Computed values

Compound & Symmetry & Functional & Remark & ΔGf(200 °C), harmonic approximation [eV/atom] & ΔGf(300 °C), harmonic approximation [eV/atom] & ΔGf(400 °C), harmonic approximation [eV/atom] \\
\hline
Hf2Al3 & Fdd2 & rev-vdW-DF2 & not checked against measurements & -0.399 & -0.394 & -0.389 \\